Calculated properties

amorphous InGaZnO₄ with a low mass density of 5.53 g cm⁻³, Zn atom (with a share of the trapped electrons; neighbours O at 1.96 and 2.01 Å; nearest metal Ga at 2.51 Å; 1.53 Å from the defect) at an O vacancy (charge 0; the missing O was bonded to 1 In, 2 Ga and 1 Zn; nearest metals Zn at 1.5 Å, Ga at 1.7 Å, Ga at 2.3 Å, In at 2.4 Å and Ga at 3.7 Å) | r²SCAN (remark: such values missed their lab check; a learned potential made the glass) | quadrupole coupling C_Q of ⁶⁷Zn 33.9 MHz | field-gradient asymmetry η 0.34